Simulation summary

amorphous WO3 with 4.1 OH per nm² (a model of tungsten's native oxide), carrying the product of O-H* + Ru(cymene)(chd) → O-Ru(chd)(cymene·H)*, reaction Ru(chd)(cymene·H)* + H2 → Ru(cymene·H)(H2)* + chd, 1.46 nm² of surface per supercell by rev-vdW-DF2//r2SCAN+rVV10 (remark: not checked against measurements; a higher saddle may lie on the way; a lower path may exist; an unconfirmed saddle; one patch of a glass that a learned potential made) => energy barrier with respect to the adsorbed state 1.21 eV, saddle-point energy relative to the isolated reactants 1.14 eV